Crystal & Case & Theory & Remark & d_min(S-Co) at the S solute [Å] & d_min(S-Ta) at the S solute [Å] & d_min(S-Si) at the S solute [Å] & Bader charge of the sulfur solute [e] & Voronoi volume VV of solute S [Å^3] \\
\hline
S substituting for Si at the coincidence interface of Si-terminated CoSi2(111) with Ta-terminated WC-type TaN(0001) & most stable site, one solute atom per 0.86 nm², matched at 7:12 surface cells, rotated by 10.9°, TaN strained by -2.2% and -2.2% & r²SCAN & an idealized interface, with no sites tried inside the TaN & 2.14 & 2.33 & 2.55 & -0.92 & 13.4 \\